Simulation summary

Within r²SCAN, monoclinic Hf2GaGe (P21/m, no. 11) is found to have an electron occupation of the 5d subshell per hafnium atom of 3.1, an EF-referenced center of mass of the occupied Hf 5d partial DOS of -2.29 eV, an electron occupation of the 4s subshell per gallium atom of 1.0, an EF-referenced center of mass of the occupied Ga 4s partial DOS of -7.18 eV, an electron occupation of the 4p subshell per gallium atom of 2.4 and an EF-referenced center of mass of the occupied Ga 4p partial DOS of -3.26 eV.
trigonal ZrTeS (P3m1, no. 156) was studied in r²SCAN+rVV10, where its electron occupation of the 4d subshell per zirconium atom equals 2.7, its electron occupation of the 5s subshell per tellurium atom equals 1.8, its EF-referenced center of mass of the occupied Te 5s partial DOS equals -11.17 eV, its electron occupation of the 5p subshell per tellurium atom equals 4.3, its EF-referenced center of mass of the occupied Te 5p partial DOS equals -2.65 eV and its electron occupation of the 3p subshell per sulfur atom equals 4.6.
Within r²SCAN, monoclinic K2PbHgF8 (P2/m, no. 10) is found to have an electron occupation of the 3p subshell per potassium atom of 6.0, a centre of gravity of the occupied K 3p states with respect to the top of the valence band of -9.36 eV, an electron occupation of the 6s subshell per lead atom of 0.8, a centre of gravity of the occupied Pb 6s states with respect to the top of the valence band of -6.16 eV, an electron occupation of the 6p subshell per lead atom of 0.7 and a centre of gravity of the occupied Pb 6p states with respect to the top of the valence band of -2.98 eV.
Within r²SCAN, Pd8Bi4Se (Pmm2) is found to have an electron occupation of the 4d subshell per palladium atom of 9.4, an EF-referenced center of mass of the occupied Pd 4d partial DOS of -2.70 eV, an electron occupation of the 6s subshell per bismuth atom of 1.8, an EF-referenced center of mass of the occupied Bi 6s partial DOS of -11.03 eV, an electron occupation of the 6p subshell per bismuth atom of 3.0 and an EF-referenced center of mass of the occupied Bi 6p partial DOS of -3.73 eV.
Within r²SCAN, orthorhombic ZrNi6Ga6 (Immm, no. 71) is found to have an electron occupation of the 4d subshell per zirconium atom of 3.2, an EF-referenced center of mass of the occupied Zr 4d partial DOS of -2.64 eV, an electron occupation of the 3d subshell per nickel atom of 8.8, an EF-referenced center of mass of the occupied Ni 3d partial DOS of -2.16 eV, an electron occupation of the 4s subshell per gallium atom of 1.1 and an EF-referenced center of mass of the occupied Ga 4s partial DOS of -6.96 eV.
monoclinic Ca2Sc3S6 (C2/m, no. 12) was studied in r²SCAN, where its electron occupation of the 3d subshell per scandium atom equals 1.7, its electron occupation of the 3p subshell per sulfur atom equals 5.0 and its EF-referenced center of mass of the occupied S 3p partial DOS equals -4.44 eV.
C9H7AgN2 (P21) was studied in r²SCAN+rVV10, where its electron occupation of the 1s subshell per hydrogen atom equals 0.7 and its centre of gravity of the occupied H 1s states with respect to the top of the valence band equals -6.37 eV.
orthorhombic SrB4Se7 (Pmn21, no. 31) was studied in r²SCAN, where its electron occupation of the 2p subshell per boron atom equals 2.4, its electron occupation of the 4p subshell per selenium atom equals 4.3 and its centre of gravity of the occupied Se 4p states with respect to the top of the valence band equals -3.01 eV.
Within r²SCAN, monoclinic Ba2ZnGa (P21/m, no. 11) is found to have an electron occupation of the 5p subshell per barium atom of 6.0, an EF-referenced center of mass of the occupied Ba 5p partial DOS of -14.31 eV, an electron occupation of the 3d subshell per zinc atom of 10, an EF-referenced center of mass of the occupied Zn 3d partial DOS of -7.38 eV, an electron occupation of the 4s subshell per gallium atom of 1.6 and an EF-referenced center of mass of the occupied Ga 4s partial DOS of -5.96 eV.
hexagonal Nb4GeC2S (P-6m2, no. 187) was studied in r²SCAN, where its electron occupation of the 2p subshell per carbon atom equals 3.2, its EF-referenced center of mass of the occupied C 2p partial DOS equals -4.84 eV, its electron occupation of the 3p subshell per sulfur atom equals 4.5 and its EF-referenced center of mass of the occupied S 3p partial DOS equals -5.89 eV.
tetragonal Ba2FeO3Br (P4/nmm, no. 129) was studied in r²SCAN+U+rVV10, where its electron occupation of the 4p subshell per bromine atom equals 5.7 and its centre of gravity of the occupied Br 4p states with respect to the top of the valence band equals -1.80 eV.
Within r²SCAN, monoclinic CsC2AsH6Se2 (C2/c, no. 15) is found to have an electron occupation of the 5p subshell per cesium atom of 6.0, a centre of gravity of the occupied Cs 5p states with respect to the top of the valence band of -7.63 eV, an electron occupation of the 2p subshell per carbon atom of 3.5, an electron occupation of the 4s subshell per arsenic atom of 1.3, a centre of gravity of the occupied As 4s states with respect to the top of the valence band of -12.31 eV and an electron occupation of the 4p subshell per arsenic atom of 2.7.
monoclinic NaEuAs2O7 (C2, no. 5) was studied in r²SCAN, where its electron occupation of the 4p subshell per arsenic atom equals 1.2, its centre of gravity of the occupied As 4p states with respect to the top of the valence band equals -4.84 eV, its electron occupation of the 2p subshell per oxygen atom equals 4.9 and its centre of gravity of the occupied O 2p states with respect to the top of the valence band equals -2.48 eV.
Within r²SCAN, monoclinic Ca2Ga2Si (C2/m, no. 12) is found to have an electron occupation of the 4s subshell per gallium atom of 1.3, an EF-referenced center of mass of the occupied Ga 4s partial DOS of -6.67 eV, an electron occupation of the 4p subshell per gallium atom of 2.8, an EF-referenced center of mass of the occupied Ga 4p partial DOS of -2.55 eV, an electron occupation of the 3p subshell per silicon atom of 3.4 and an EF-referenced center of mass of the occupied Si 3p partial DOS of -3.08 eV.
Within r²SCAN, cubic ScCoPdGa (F-43m, no. 216) is found to have an electron occupation of the 3d subshell per scandium atom of 1.9, an EF-referenced center of mass of the occupied Sc 3d partial DOS of -2.42 eV, an electron occupation of the 3d subshell per cobalt atom of 7.8, an EF-referenced center of mass of the occupied Co 3d partial DOS of -2.06 eV, an electron occupation of the 4d subshell per palladium atom of 9.2 and an EF-referenced center of mass of the occupied Pd 4d partial DOS of -3.87 eV.
triclinic C18H20Ag2N8 (P-1, no. 2) was studied in r²SCAN+rVV10, where its electron occupation of the 1s subshell per hydrogen atom equals 0.6 and its centre of gravity of the occupied H 1s states with respect to the top of the valence band equals -5.68 eV.
Within r²SCAN, α-lithium alanate is found to have an electron occupation of the 3p subshell per aluminum atom of 1.7, a centre of gravity of the occupied Al 3p states with respect to the top of the valence band of -1.67 eV, an electron occupation of the 1s subshell per hydrogen atom of 1.3 and a centre of gravity of the occupied H 1s states with respect to the top of the valence band of -1.97 eV.
half-Heusler LiAuSb was studied in r²SCAN, where its electron occupation of the 5d subshell per gold atom equals 9.7, its EF-referenced center of mass of the occupied Au 5d partial DOS equals -4.50 eV, its electron occupation of the 5s subshell per antimony atom equals 1.7, its EF-referenced center of mass of the occupied Sb 5s partial DOS equals -9.54 eV, its electron occupation of the 5p subshell per antimony atom equals 4.0 and its EF-referenced center of mass of the occupied Sb 5p partial DOS equals -2.86 eV.
orthorhombic LaY3In2 (Pmc21, no. 26) was studied in r²SCAN, where its electron occupation of the 5s subshell per indium atom equals 1.2, its EF-referenced center of mass of the occupied In 5s partial DOS equals -5.55 eV, its electron occupation of the 5p subshell per indium atom equals 2.5 and its EF-referenced center of mass of the occupied In 5p partial DOS equals -1.50 eV.
Within r²SCAN, triclinic Bi4Mg(P2O7)4 (P1, no. 1) is found to have an electron occupation of the 6s subshell per bismuth atom of 1.7, an EF-referenced center of mass of the occupied Bi 6s partial DOS of -8.08 eV, an electron occupation of the 6p subshell per bismuth atom of 1.2, an EF-referenced center of mass of the occupied Bi 6p partial DOS of -5.10 eV, an electron occupation of the 3p subshell per phosphorus atom of 1.1 and an EF-referenced center of mass of the occupied P 3p partial DOS of -5.70 eV.
tetragonal ZrPd6Ag (P4/mmm, no. 123) was studied in r²SCAN, where its electron occupation of the 4d subshell per zirconium atom equals 2.7, its EF-referenced center of mass of the occupied Zr 4d partial DOS equals -3.00 eV, its electron occupation of the 4d subshell per palladium atom equals 9.3, its EF-referenced center of mass of the occupied Pd 4d partial DOS equals -2.58 eV, its electron occupation of the 4d subshell per silver atom equals 9.8 and its EF-referenced center of mass of the occupied Ag 4d partial DOS equals -4.29 eV.
orthorhombic Ti3Nb2MoB4 (Amm2, no. 38) was studied in r²SCAN, where its electron occupation of the 2p subshell per boron atom equals 2.6 and its EF-referenced center of mass of the occupied B 2p partial DOS equals -3.21 eV.
hexagonal BaAg3Ga2 (P6/mmm, no. 191) was studied in r²SCAN, where its electron occupation of the 4p subshell per gallium atom equals 2.5 and its EF-referenced center of mass of the occupied Ga 4p partial DOS equals -2.91 eV.
FeBAs2O6 (C2/c) was studied in r²SCAN+U+rVV10, where its electron occupation of the 4p subshell per arsenic atom equals 1.7, its centre of gravity of the occupied As 4p states with respect to the top of the valence band equals -4.32 eV, its electron occupation of the 2p subshell per oxygen atom equals 5.0 and its centre of gravity of the occupied O 2p states with respect to the top of the valence band equals -3.57 eV.
monoclinic Ca2Co2Ga3 (C2/m, no. 12) was studied in r²SCAN, where its electron occupation of the 3d subshell per cobalt atom equals 8.0, its EF-referenced center of mass of the occupied Co 3d partial DOS equals -1.69 eV, its electron occupation of the 4s subshell per gallium atom equals 1.3, its EF-referenced center of mass of the occupied Ga 4s partial DOS equals -6.52 eV, its electron occupation of the 4p subshell per gallium atom equals 2.6 and its EF-referenced center of mass of the occupied Ga 4p partial DOS equals -2.82 eV.
monoclinic Mg2FeSbO6 (P21/m, no. 11) was studied in r²SCAN+U, where its electron occupation of the 2p subshell per oxygen atom equals 5.2 and its centre of gravity of the occupied O 2p states with respect to the top of the valence band equals -2.73 eV.
Within r²SCAN, Sr3YIn4 (P4/mmm) is found to have an electron occupation of the 4d subshell per yttrium atom of 2.1, an EF-referenced center of mass of the occupied Y 4d partial DOS of -1.97 eV, an electron occupation of the 5s subshell per indium atom of 1.5, an EF-referenced center of mass of the occupied In 5s partial DOS of -5.31 eV, an electron occupation of the 5p subshell per indium atom of 2.6 and an EF-referenced center of mass of the occupied In 5p partial DOS of -1.45 eV.
Within r²SCAN+U, monoclinic GdCrVO6 (Cc, no. 9) is found to have an electron occupation of the 5d subshell per gadolinium atom of 1.0, a centre of gravity of the occupied Gd 5d states with respect to the top of the valence band of -3.75 eV, an electron occupation of the 4f subshell per gadolinium atom of 7.1, a centre of gravity of the occupied Gd 4f states with respect to the top of the valence band of -3.23 eV, an electron occupation of the 3d subshell per chromium atom of 3.9 and a centre of gravity of the occupied Cr 3d states with respect to the top of the valence band of -3.18 eV.
La2RhPt6B (R-3m) was studied in r²SCAN, where its electron occupation of the 5d subshell per platinum atom equals 8.9, its EF-referenced center of mass of the occupied Pt 5d partial DOS equals -3.39 eV, its electron occupation of the 2p subshell per boron atom equals 2.6 and its EF-referenced center of mass of the occupied B 2p partial DOS equals -5.45 eV.
FeAl6 (Cmcm) was studied in r²SCAN, where its electron occupation of the 3d subshell per iron atom equals 7.2, its EF-referenced center of mass of the occupied Fe 3d partial DOS equals -1.97 eV, its electron occupation of the 3p subshell per aluminum atom equals 2.1 and its EF-referenced center of mass of the occupied Al 3p partial DOS equals -4.53 eV.
trigonal RbTlMo2O8 (P-3m1, no. 164) was studied in r²SCAN, where its electron occupation of the 4d subshell per molybdenum atom equals 3.4, its centre of gravity of the occupied Mo 4d states with respect to the top of the valence band equals -3.13 eV, its electron occupation of the 2p subshell per oxygen atom equals 4.8 and its centre of gravity of the occupied O 2p states with respect to the top of the valence band equals -1.50 eV.
cubic BaAg4In (F-43m, no. 216) was studied in r²SCAN, where its electron occupation of the 5p subshell per barium atom equals 6.0, its EF-referenced center of mass of the occupied Ba 5p partial DOS equals -13.63 eV, its electron occupation of the 4d subshell per silver atom equals 9.9, its EF-referenced center of mass of the occupied Ag 4d partial DOS equals -4.74 eV, its electron occupation of the 5s subshell per indium atom equals 1.6 and its EF-referenced center of mass of the occupied In 5s partial DOS equals -5.04 eV.